Simulation summary

amorphous In-Ga-Zn-O (In:Ga:Zn = 2:1:1), O atom (bonded to 3 Ga; 3.30 Å from the defect) at an O vacancy holding one H (charge -1; as H on metal; the missing O was bonded to 1 Ga and 2 Zn; nearest metals Zn at 1.6 Å, Ga at 1.6 Å, Zn at 2.2 Å, Zn at 2.6 Å and In at 3.3 Å) / r²SCAN (remark: not checked against measurements; a learned potential made the glass; the structure isn't a minimum in HSE06; it may ionize in a larger cell; metals trap two of the electrons, and in HSE06 such forms are almost never as stable as charge +1; without the cell's charged background, about 0.2 eV higher per unit of positive charge; with the core hole its sign may differ) / initial-state contribution to the O 1s binding energy shift from the average over O atoms in the defect-free film 0.29 eV / O 1s binding energy shift without final-state effects, relative to the same atom in the absence of the defect -0.10 eV
amorphous InGaZnO4 of low density (5.53 g/cm³), O atom (bonded to 2 Ga and 1 Zn; 1.85 Å from the defect) at interstitial H (charge +1; as a hydroxyl; nearest metals In at 2.5 Å, Zn at 2.6 Å, In at 2.6 Å, Zn at 2.7 Å and Ga at 2.9 Å) / r²SCAN (remark: not checked against measurements; a learned potential made the glass; includes a lasting rearrangement of the glass; without the cell's charged background, about 0.2 eV higher per unit of positive charge; with the core hole its sign may differ) / initial-state contribution to the O 1s binding energy shift from the average over O atoms in the defect-free film 0.42 eV / O 1s binding energy shift without final-state effects, relative to the same atom in the absence of the defect 0.33 eV
amorphous In-Ga-Zn-O (In:Ga:Zn = 1:1:2), O atom (bonded to 2 Ga and 1 Zn; 2.99 Å from the defect) at interstitial H (charge +1; as a hydroxyl; nearest metals Zn at 2.3 Å, Ga at 2.4 Å, Ga at 2.7 Å, Zn at 2.9 Å and Zn at 3.1 Å) / r²SCAN (remark: not checked against measurements; a learned potential made the glass; includes a lasting rearrangement of the glass; without the cell's charged background, about 0.2 eV higher per unit of positive charge; with the core hole its sign may differ) / initial-state contribution to the O 1s binding energy shift from the average over O atoms in the defect-free film 0.31 eV / O 1s binding energy shift without final-state effects, relative to the same atom in the absence of the defect 0.07 eV
amorphous In-Ga-Zn-O (In:Ga:Zn = 4:2:3), O atom (bonded to 2 In and 2 Zn; 2.62 Å from the defect) at an O vacancy holding two H (charge 0; as two H on metals; the missing O was bonded to 3 In and 1 Zn; nearest metals Zn at 2.1 Å, In at 2.2 Å, In at 2.3 Å, In at 2.5 Å and Zn at 3.1 Å) / r²SCAN (remark: not checked against measurements; a learned potential made the glass; with the core hole its sign may differ) / initial-state contribution to the O 1s binding energy shift from the average over O atoms in the defect-free film 0.36 eV / O 1s binding energy shift without final-state effects, relative to the same atom in the absence of the defect 0.01 eV
amorphous GaZnO_x (Ga/Zn = 5/1), O atom (bonded to 3 Ga; to 4 Ga without the defect; 3.39 Å from the defect) at interstitial H (charge -1; as H on metal; nearest metals Ga at 1.6 Å, Ga at 2.4 Å, Ga at 2.9 Å, Ga at 3.0 Å and Zn at 3.1 Å) / r²SCAN (remark: not checked against measurements; a learned potential made the glass; usually not the lowest form at this charge; without the cell's charged background, about 0.2 eV higher per unit of positive charge; with the core hole its sign may differ) / initial-state contribution to the O 1s binding energy shift from the average over O atoms in the defect-free film 0.06 eV / O 1s binding energy shift without final-state effects, relative to the same atom in the absence of the defect -0.26 eV
amorphous In-Ga-Zn-O (In:Ga:Zn = 3:1:1), O atom (bonded to 3 In and 1 Zn; 2.92 Å from the defect) at an O vacancy holding one H (charge +1; as H on metal; the missing O was bonded to 2 In and 1 Zn; nearest metals In at 1.8 Å, Zn at 1.9 Å, In at 2.1 Å, In at 3.3 Å and Zn at 3.4 Å) / r²SCAN (remark: not checked against measurements; a learned potential made the glass; includes a lasting rearrangement of the glass; without the cell's charged background, about 0.2 eV higher per unit of positive charge; with the core hole its sign may differ) / initial-state contribution to the O 1s binding energy shift from the average over O atoms in the defect-free film 0.31 eV / O 1s binding energy shift without final-state effects, relative to the same atom in the absence of the defect 0.18 eV
amorphous In-Ga-Zn oxide (In:Ga:Zn = 1:3:6), O atom (bonded to 1 Ga and 3 Zn; 2.78 Å from the defect) at an O vacancy holding two H (charge 0; as two H on metals; the missing O was bonded to 1 In, 1 Ga and 1 Zn; nearest metals Ga at 2.2 Å, Zn at 2.2 Å, In at 2.3 Å, Zn at 3.3 Å and Zn at 3.5 Å) / r²SCAN (remark: not checked against measurements; a learned potential made the glass; with the core hole its sign may differ) / initial-state contribution to the O 1s binding energy shift from the average over O atoms in the defect-free film 0.13 eV / O 1s binding energy shift without final-state effects, relative to the same atom in the absence of the defect -0.23 eV